Computed values

Task: estimate the hybrid DFT (HSE06) result for a neutral Au-on-Ta antisite in TaAu2Cu (space group P4/mmm) (32-atom cell).
Answer: N(E) within ~0.4 eV of E_F 0.448 states/eV per atom

Q: What does GFN1-xTB (tight binding) give for P substituting for Ge (site 1 of 11) in SnGe11 (space group Pm) (1 in 44)?
A: The N(E) within ~0.4 eV of E_F is 0.160 states/eV per atom.

Task: estimate the GW (G0W0 from r2SCAN) result for the point defect Au_Ge (site 2 of 3) in CaGeO3 wollastonite (1/6 substitution).
Answer: calculated ε(lowest unoccupied) − ε(highest occupied) 2.141 eV

Task: estimate the DFT (r2SCAN) result for the point defect Ga_Ge⁰ (site 2 of 3) in La2Zn3GaGe4 (space group P-4m2, tetragonal) (30-atom host supercell).
Answer: N(E) within ~0.4 eV of E_F 0.305 states/eV per atom